First-principles data

| crystal | symmetry | case | theory | result |
|---|---|---|---|---|
| Mo3CAs | Cmcm | +0.5% (001) biaxial strain | HSE06 hybrid DFT | density of states within about 0.2 eV of the Fermi level 0.557 states/eV per atom; energy relative to the unstrained cell 0.894 meV/atom; mean in-plane stress, positive in tension 2.046 GPa |
| MoTiGaC | P-3m1 | - | r2SCAN meta-GGA | density 7.001 g/cm³; mean distance to the nearest neighbour 2.271 Å; lattice constant a 3.062 Å; lattice constant c 13.18 Å; mean distance from the Ti site to its 3 nearest neighbours 2.107 Å |
| SrTi2HfO6 | P4/mmm | 2 GPa | r2SCAN meta-GGA | change in volume -0.990 % |
| CoHgF2 | R-3m | moments at tetrahedral angles | DFT (PBEsol) | density of states within about 0.4 eV of the Fermi level 0.764 states/eV per atom; largest spin moment on one atom 2.474 μB; energy relative to the parallel start 103.2 meV per Co atom |
| NaIn2LaP2 | P-3m1 | at the lattice parameters of NaLi2LaP2 | HSE06 hybrid DFT | density of states within about 0.2 eV of the Fermi level 0.287 states/eV per atom |
| indium germanate | C2/m | 9 GPa | r2SCAN meta-GGA | bulk modulus 166 GPa |
| TaNb5C6 | R32 | -0.5% (0001) biaxial strain | r2SCAN meta-GGA | volume 13.0 Å³/atom |
| SrAu2SiS4 | I222 | - | DFT (PBEsol) | calculated band gap 0.74 eV |